Calculated properties

compound & symmetry & method & calculated energy band gap [eV] \\
\hline
Ga$_2$Ni$_3$O$_{14}$Sr$_5$ & C2 & r²SCAN & 1.21 \\
AuLaO$_2$ & R-3m & r2SCAN+rVV10 & 2.79 \\
CsPd3Pb5 & P6/mmm & r2SCAN+rVV10 & 0.00 \\
BiF$_2$OTl & P4/nmm & HSE06 & 3.65 \\